{"compound": "tetragonal GaRu2V", "space_group": "P42/mmc", "method": "r2SCAN meta-GGA", "enthalpy of formation [eV atom⁻¹]": -0.49}
{"compound": "monoclinic Ge10Sn3SiC2", "space_group": "Cm", "method": "r2SCAN meta-GGA", "enthalpy of formation [eV atom⁻¹]": 0.35}
{"compound": "monoclinic Co2FeRh6Ti3", "space_group": "C2/m", "method": "AM05", "remark": "not the ground state; doubtful: it includes the strain energy of another functional's geometry", "enthalpy of formation [eV atom⁻¹]": -0.49}
{"compound": "Na2BeGeSe4", "space_group": "I-4", "method": "HSE06 hybrid DFT", "enthalpy of formation [eV atom⁻¹]": -0.87}
{"compound": "rhombohedral Al6Pt2W3Nb", "space_group": "R3m", "method": "AM05", "remark": "doubtful: it includes the strain energy of another functional's geometry", "enthalpy of formation [eV atom⁻¹]": -0.41}
{"compound": "In2PbF4", "space_group": "I4/mmm", "system": "sheet, 1 layer", "method": "DFT-LDA", "enthalpy of formation [eV atom⁻¹]": -2.00}
{"compound": "monoclinic Sn4Pb4S2Te3Se3", "space_group": "P2/m", "method": "r2SCAN meta-GGA", "enthalpy of formation [eV atom⁻¹]": -0.45}
{"compound": "tetragonal PdAsO4", "space_group": "I41md", "method": "HSE06 hybrid DFT", "remark": "doubtful: it includes the strain energy of another functional's geometry", "enthalpy of formation [eV atom⁻¹]": -0.65}
{"compound": "hexagonal SnPtY", "space_group": "P-62m", "method": "SOGGA", "remark": "doubtful: it includes the strain energy of another functional's geometry", "enthalpy of formation [eV atom⁻¹]": -1.14}
{"compound": "orthorhombic Pt4HfScSi2", "space_group": "Amm2", "method": "WC", "remark": "doubtful: it includes the strain energy of another functional's geometry", "enthalpy of formation [eV atom⁻¹]": -1.15}
{"compound": "trigonal TiHf2Te6", "space_group": "P-31m", "method": "rev-vdW-DF2", "enthalpy of formation [eV atom⁻¹]": -0.78}
{"compound": "trigonal InZn6Sr2", "space_group": "P-3m1", "method": "r2SCAN meta-GGA", "enthalpy of formation [eV atom⁻¹]": -0.24}
{"compound": "Sr5Au2O8", "space_group": "I4/mmm", "method": "DFT (PBEsol)", "remark": "doubtful: two programs disagree under PBEsol", "enthalpy of formation [eV atom⁻¹]": -2.09}
{"compound": "monoclinic Ni5As", "space_group": "C2/m", "method": "DFT (PBEsol)", "enthalpy of formation [eV atom⁻¹]": -0.14}
{"compound": "Mo2VSnS8", "space_group": "Imm2", "method": "rVV10", "enthalpy of formation [eV atom⁻¹]": -0.69}
{"compound": "tetragonal Sn8Co4Rh4Sr3Ba", "space_group": "I4mm", "method": "HSE06 hybrid DFT", "enthalpy of formation [eV atom⁻¹]": -0.32}
{"compound": "Y2PtAs2", "space_group": "P63mc", "method": "r2SCAN meta-GGA", "enthalpy of formation [eV atom⁻¹]": -1.54}
{"compound": "orthorhombic MoTi2C3", "space_group": "Pnma", "method": "PET-OMat-S (machine-learned potential)", "enthalpy of formation [eV atom⁻¹]": -0.63}
{"compound": "Ta3TiRh4Cu16", "space_group": "P-43m", "method": "r2SCAN meta-GGA", "enthalpy of formation [eV atom⁻¹]": -0.16}
{"compound": "orthorhombic Mg2BaS3", "space_group": "Immm", "method": "WC", "remark": "doubtful: it includes the strain energy of another functional's geometry", "enthalpy of formation [eV atom⁻¹]": -1.80}
{"compound": "orthorhombic Mg2Sr3BaS4Br4", "space_group": "Amm2", "method": "HSE06 hybrid DFT", "enthalpy of formation [eV atom⁻¹]": -2.06}
{"compound": "tetragonal BiUTe", "space_group": "P4/nmm", "method": "DFT (PBEsol)", "enthalpy of formation [eV atom⁻¹]": -0.31}
{"compound": "trigonal Ti6N2O", "space_group": "P-31m", "method": "r2SCAN+D3(BJ)-ATM", "enthalpy of formation [eV atom⁻¹]": -1.66}
{"compound": "tetragonal NiRuSc2", "space_group": "P4/mmm", "method": "DFT (PBEsol)", "enthalpy of formation [eV atom⁻¹]": -0.56}